Simulation summary

DFT (r2SCAN) run on Sn2Ni2ZrSc (space group R3m, No. 160) finished: bulk modulus = 116 GPa